trigonal In2SrGeSi in #156 was studied in r²SCAN, where its bulk modulus B0 equals 50 GPa.
Within r²SCAN, tetragonal In3IrTi12 in #123 is found to have a spontaneous magnetization of 0.58 T and a spin polarisation P(EF) of 30 %.
orthorhombic Pd4VTa in #47 was studied in r²SCAN, where its theoretical E_gap equals 0.00 eV.
Within r²SCAN, monoclinic Ag4Na3F8 in #12 is found to have a density of electronic states at εF of 0.51 per eV per atom.
monoclinic C15H20N2O2 in #5 was studied in r2SCAN+rVV10, where its ⟨V_Bader⟩(C) equals 9.3 Å^3, its ⟨V_Bader⟩(H) equals 5.9 Å^3, its ⟨V_Bader⟩(O) equals 18.4 Å^3 and its ⟨V_Bader⟩(N) equals 14.4 Å^3.
tetragonal ZnRh2Y in #123 was studied in r²SCAN, where its partial DOS of Y 4d states at EF per eV and Y atom equals 0.29, its partial DOS of Rh 4d states at EF per eV and Rh atom equals 0.40 and its partial DOS of Zn 3d states at EF per eV and Zn atom equals 0.005.
Within HSE06, ScTeCl in Pmmn is found to have a theoretical smallest direct gap of 1.36 eV, a theoretical band-gap energy (incl. SOC) of 1.02 eV and a theoretical minimum vertical band gap in the presence of SOC of 1.29 eV.
orthorhombic VCoO4 in #63 was studied in r2SCAN+U, where its elastic stiffness constant C11 equals 287 GPa, its elastic stiffness constant C12 equals 101 GPa, its elastic stiffness constant C13 equals 72.9 GPa, its elastic stiffness constant C22 equals 179 GPa, its elastic stiffness constant C23 equals 55.7 GPa and its elastic stiffness constant C33 equals 208 GPa.
PtRhO4 in P2/m was studied in HSE06, where its theoretical E_gap equals 0.00 eV.
triclinic HgCuLi2Cl6 in #1 was studied in r²SCAN, where its shortest Cu–Cl distance equals 2.27 Å, its shortest Hg–Cl distance equals 2.37 Å and its shortest Li–Cl distance equals 2.43 Å.
Within r2SCAN+rVV10, Ag2MnSnTe4 in I-42m is found to have a zz component of the Ag electric-field-gradient tensor in its principal axis system of -2.07 ×10²¹ V/m², an EFG asymmetry parameter η at the Ag site of 0.02, a zz component of the Mn electric-field-gradient tensor in its principal axis system of 1.24 ×10²¹ V/m², an EFG asymmetry parameter η at the Mn site of 0.02, a magnitude of CQ(Mn) of 9.90 MHz and a Mn NQR frequency ν_NQR (highest line) of 2.97 MHz.
tetragonal In2Ni8As in #123 was studied in r²SCAN, where its spontaneous magnetization equals 0.044 T and its spin polarisation P(EF) equals -61 %.